cubic boron arsenide, (110) surface plane, film thickness 21.9 Å by PBEsol => electron affinity 4.88 eV
thallium indium disulfide-II in R-3m, neutral In monovacancy (V_{In}), 28-atom supercell, elemental reference states by PBE (remark: doubtful: it includes the strain energy of another functional's geometry) => formation energy 3.93 eV
rubidium copper oxide (Rb3CuO2) in P21/c, substitutional Cs on the Rb site (Cs_{Rb}) (site 2 of 3), substitution level 1/12 by PBEsol => lattice constant a 6.685 Å, lattice constant b 9.631 Å, lattice constant c 9.387 Å, mean distance from the doped site to its 3 nearest neighbours 3.004 Å, change in volume per atom 1.005 %
platinum palladium selenide (PtPdSe4) in P21/c, (001) surface plane, film thickness 5.9 Å by PBEsol => electron affinity 4.24 eV
zirconia in P42/nmc, substitutional Nb on the Zr site (Nb_{Zr}), substitution level 1/8 by PBE (remark: doubtful: it includes the strain energy of another functional's geometry) => substitution energy 3.35 eV
YScAl2N4 in R-3m, (11-20) surface, 6.2 Å film by PBE => ionization energy 3.58 eV
aluminum oxychloride in Pmmn, two-dimensional structure, 1L nanosheet by r²SCAN => ionization energy 8.22 eV
indium aluminum nitride (InAl2N3) in P3m1, (11-20) surface plane, film thickness 9.8 Å by PBE => electron affinity 4.08 eV
indium gallium antimonide (InGaSb2) in Pmn21, (100) surface plane, film thickness 4.5 Å by r²SCAN => mean distance to the nearest neighbour 2.662 Å, distance between the film's outermost nuclei 2.943 Å, shortest distance between two atoms 2.608 Å
HfZr3CN3 in Amm2 by PBE+SOC => density of states within about 0.4 eV of the Fermi level 0.288 states/eV per atom
gallium aluminum phosphide (GaAlP2) in P3m1, (11-20) surface plane, film thickness 7.6 Å by LDA => surface energy 0.94 J/m2
pyrite-type zinc diselenide in Pa-3, (110) surface plane, film thickness 8.8 Å by PET-OMat-S (machine-learned potential) => surface energy 0.25 J/m2
Zn4TeSeS2 in P-42m by PBEsol => longitudinal speed of sound in a polycrystal 4.578 km/s, transverse speed of sound in a polycrystal 2.412 km/s, elastic Debye temperature 286.3 K
PdNiSeTe in P3m1 by PBE => lattice constant a 3.972 Å, lattice constant c 5.537 Å, density 8.159 g/cm³, mean distance to the nearest neighbour 2.615 Å, shortest distance between two atoms 2.565 Å
dimolybdenum nitride in R-3m, (11-20) surface plane, film thickness 4.3 Å by RPBE => work function 3.51 eV; vs measured: Mo2N (phase not stated): work function 5.33 eV
titanium monosilicide in P63/mmc, (10-10) surface plane, film thickness 8.9 Å by r²SCAN => density of states within about 0.2 eV of the Fermi level 0.511 states/eV per atom